Calculated properties

| compound | symmetry | case | functional | work function Φ [eV] |
|---|---|---|---|---|
| monoclinic RhMnSe₄ | #10 | free-standing 2D crystal, 1 layer | MS0 | 5.57 |